DFT results

ωB97M-V//ωB97X-D3(BJ) predicts that gaseous GeH(OH) (name: hydrido(hydroxo)germanium) has a ground-state spin multiplicity of 1.

ωB97M-V//ωB97X-D3(BJ) predicts that gaseous CrMe⁺ (cation of: methylchromium) has a ground-state spin multiplicity of 5.

ωB97M-V//ωB97X-D3(BJ) predicts that gaseous MoCpBr2⁺ (cation of: dibromo(cyclopentadienyl)molybdenum) has a ground-state spin multiplicity of 3.

ωB97M-V//ωB97X-D3(BJ) gives gaseous Al(dmae) (name: (2-dimethylaminoethoxo)aluminium) a ground-state spin multiplicity of 1.